- the reaction Cu(CF2C(O)CHC(CF3)O)(cod)* → Cu(cod)* + CF2C(O)CHC(CF3)O* on Al/Cu-terminated η2-CuAl(001) (axes b < c < a), cod: 1,5-cyclooctadiene: rev-vdW-DF2 breaking Cu-O bond distance at the TS 2.77 Å, magnitude of the imaginary frequency at the transition state in the rigid-slab approximation 49 cm^-1, net atomic Bader charges summed over the adsorbate in the transition state -1.62 e, ZPE correction to Ea,fwd 0.02 eV